Computed values

Ca₃OSe₂ [C2/c] was studied in r²SCAN, where its ratio of bulk modulus to shear modulus equals 1.80, its longitudinal sound velocity equals 5.08 km/s, its transverse sound velocity equals 2.87 km/s, its average elastic wave velocity vm equals 3.19 km/s, its characteristic Debye temperature Θ equals 333 K and its minimum lattice thermal conductivity equals 0.74 W m-1 K-1.
Sc2ZnGa9 [P4/mmm] was studied in r²SCAN, where its magnitude of the Zn quadrupole coupling constant equals 2.60 MHz and its highest ν_NQR(Zn) equals 0.780 MHz.